{"formula": "As dangling bond (backed by two Ga and one As) with O in place of the As near the interface of Al2O3 on As-terminated GaAs(001)", "case": "1.2 Å into the GaAs from interface 2, the lower As-terminated (001) face of GaAs against Al2O3", "xc": "HSE", "remark": "one site in one model; a nearby site is lower; a lower state of another sort isn't counted; includes a wider rearrangement of the stack; this method missed its lab check", "0/-1 trap level above the GaAs valence band edge [eV]": 0.47}
{"formula": "an O vacancy near the interface of HfO2 on GaAs(110)", "case": "4.2 Å into the amorphous HfO2 from interface 1, the upper (110) face of GaAs against HfO2, at a site bonded to 4 Hf", "xc": "HISS", "remark": "one site in one model; one charge is only metastable; the glass itself may hold the carrier; includes a wider rearrangement of the stack; the same calculation in HSE06 missed its lab check", "-1/-2 trap level above the GaAs valence band edge [eV]": 2.09}